Calculated properties

crystal	case	functional	remark	result
InN(000-1) surface with hydrogen adatoms	reaction InCH3(g) + H* → InH(CH3)* (insertion in a surface bond) at a surface N atom, H on three top atoms in four, 1.30 nm² cell	transition-state theory on rev-vdW-DF2//r²SCAN+rVV10	not checked against measurements	log10(rate/s⁻¹) per free site from the gas at 1 Torr, 400 °C 0.0; log10(rate/s⁻¹) per free site from the gas at 1 Torr, 550 °C 0.5; log10(rate/s⁻¹) per free site from the gas at 1 Torr, 700 °C 0.9; log₁₀ of the first-order rate constant for reaction from the adsorbed state, in s⁻¹, at 400 °C 2.2; log₁₀ of the first-order rate constant for reaction from the adsorbed state, in s⁻¹, at 550 °C 4.2; log₁₀ of the first-order rate constant for reaction from the adsorbed state, in s⁻¹, at 700 °C 5.6
amorphous SiO2 with 4.1 F per nm²	etch step (*O)SiF3 + H2O(g) → *OH + SiF3(OH)(g) (H2O breaking the last Si-O back bond; once the site has reacted with 2 HF), at the Si that starts bonded to F at 1.56, F at 1.57, F at 1.57 and O at 1.60 Å, whose 1.60 Å bond breaks, 1.45 nm² cell	transition-state theory on r²SCAN+rVV10	this method missed its lab check on barriers; one patch of a glass that a learned potential made; one site of one small amorphous model; the surface is metastable, as it has a lower form	log10(r/s⁻¹) for barrier crossing per vacant site from the gas at 1 Torr and 25 °C -7.2; log10(r/s⁻¹) for barrier crossing per vacant site from the gas at 1 Torr and 250 °C -3.4; log10(r/s⁻¹) for barrier crossing per vacant site from the gas at 1 Torr and 600 °C -1.3; base-10 logarithm of the first-order rate constant in s⁻¹ for reaction of the adsorbed reactant at 25 °C -5.9; base-10 logarithm of the first-order rate constant in s⁻¹ for reaction of the adsorbed reactant at 250 °C 1.5; base-10 logarithm of the first-order rate constant in s⁻¹ for reaction of the adsorbed reactant at 600 °C 5.5
H-terminated Ge(110) (one H per surface Ge atom)	etch step (*Ge)(*GeH)2Ge• + CHF3(g) → (*Ge)(*GeH)2GeF + CHF2(g) (the dangling bond taking F from CHF3), 1.36 nm² cell	transition-state theory on rev-vdW-DF2//r²SCAN+rVV10	r2SCAN+rVV10 missed its lab check on barriers; semilocal DFT tends to lower or remove radicals' barriers	log10(r/s⁻¹) for barrier crossing per vacant site from the gas at 1 Torr and 25 °C -14.6; log10(r/s⁻¹) for barrier crossing per vacant site from the gas at 1 Torr and 250 °C -7.0; log10(r/s⁻¹) for barrier crossing per vacant site from the gas at 1 Torr and 600 °C -2.7; base-10 logarithm of the first-order rate constant in s⁻¹ for reaction of the adsorbed reactant at 25 °C -6.5; base-10 logarithm of the first-order rate constant in s⁻¹ for reaction of the adsorbed reactant at 250 °C 1.9
otherwise H-covered 4H-SiC(11-20)	reaction GeH4(g) → GeH3* + H* (dissociative adsorption; GeH3 goes to the C atom and H to the Si atom) at two bonded surface atoms (bare Si and bare C), 1.07 nm² cell	transition-state theory on HSE06-D3(BJ)//r²SCAN+rVV10	r2SCAN+rVV10 missed its lab check on barriers	log10(r/s⁻¹) per free site from the gas at 1 Torr and 1100 °C 3.6; log10(r/s⁻¹) per free site from the gas at 1 Torr and 1350 °C 3.6; log10(r/s⁻¹) per free site from the gas at 1 Torr and 1600 °C 3.5; log10 of the first-order rate constant in s⁻¹ for barrier crossing from the adsorbed state at 1100 °C 10.6; log10 of the first-order rate constant in s⁻¹ for barrier crossing from the adsorbed state at 1350 °C 10.7; log10 of the first-order rate constant in s⁻¹ for barrier crossing from the adsorbed state at 1600 °C 10.8
bare bixbyite Y2O3(111)	ligand transfer O* + CCl4 → O-CCl3* + Cl*, which hands Cl to a top Y atom (originally bonded to 5 O), 1.94 nm² cell	transition-state theory on HSE06-D3(BJ)//r²SCAN+rVV10	not checked against measurements; a lower path may exist; the ligand ends on another atom	log10(rate/s⁻¹) per free site, from the gas at 1 Torr and 250 °C 4.2; log10(rate/s⁻¹) per free site, from the gas at 1 Torr and 350 °C 3.9; log10 of the first-order rate constant in s⁻¹ for reaction of the adsorbed reactant at 150 °C 4.4; log10 of the first-order rate constant in s⁻¹ for reaction of the adsorbed reactant at 250 °C 6.1; log10 of the first-order rate constant in s⁻¹ for reaction of the adsorbed reactant at 350 °C 7.3
H-terminated Si(110) (one H per surface Si atom)	etch step (*Si)(*SiH)2Si• + BCl3(g) → (*Si)(*SiH)2SiCl + BCl2(g) (the dangling bond taking Cl from BCl3), 1.25 nm² cell	transition-state theory on rev-vdW-DF2//r²SCAN+rVV10	r2SCAN+rVV10 missed its lab check on barriers; semilocal DFT tends to lower or remove radicals' barriers; the products lie above the transition state	log10(r/s⁻¹) for barrier crossing per vacant site from the gas at 1 Torr and 25 °C -9.3; log10(r/s⁻¹) for barrier crossing per vacant site from the gas at 1 Torr and 250 °C -4.3; log10(r/s⁻¹) for barrier crossing per vacant site from the gas at 1 Torr and 600 °C -1.5; base-10 logarithm of the first-order rate constant in s⁻¹ for reaction of the adsorbed reactant at 25 °C -3.2; base-10 logarithm of the first-order rate constant in s⁻¹ for reaction of the adsorbed reactant at 250 °C 3.6; base-10 logarithm of the first-order rate constant in s⁻¹ for reaction of the adsorbed reactant at 600 °C 7.2
Si0.5Ge0.5(100)-(2×1), with one H on each dimer atom	etch step (*Ge)(*Si)Ge(OH)2 + H2O(g) → (*Ge)Ge(OH)3 + *SiH (H2O breaking the Ge-Si back bond; once the site has reacted with 1 H2O), at the Ge that starts bonded to O at 1.79, O at 1.80, Si at 2.40 and Ge at 2.44 Å, whose 2.40 Å bond breaks, 1.22 nm² cell	transition-state theory on r²SCAN+rVV10	this method missed its lab check on barriers; one random arrangement of the alloy	log10(r/s⁻¹) for barrier crossing per vacant site from the gas at 1 Torr and 25 °C -19.1; log10(r/s⁻¹) for barrier crossing per vacant site from the gas at 1 Torr and 250 °C -10.1; log10(r/s⁻¹) for barrier crossing per vacant site from the gas at 1 Torr and 600 °C -5.2; base-10 logarithm of the first-order rate constant in s⁻¹ for reaction of the adsorbed reactant at 25 °C -16.3; base-10 logarithm of the first-order rate constant in s⁻¹ for reaction of the adsorbed reactant at 250 °C -4.1; base-10 logarithm of the first-order rate constant in s⁻¹ for reaction of the adsorbed reactant at 600 °C 2.3
AlN(0001) surface with hydrogen adatoms	reaction GaCl(g) + H* → GaHCl* (insertion in a surface bond) at a surface Al atom, H on three top atoms in four, 1.00 nm² cell	transition-state theory on rev-vdW-DF2//r²SCAN+rVV10	not checked against measurements; a lower path may exist; other bonds change too	log10(rate/s⁻¹) per free site from the gas at 1 Torr, 1100 °C 0.6; log10(rate/s⁻¹) per free site from the gas at 1 Torr, 1350 °C 0.9; log10(rate/s⁻¹) per free site from the gas at 1 Torr, 1600 °C 1.1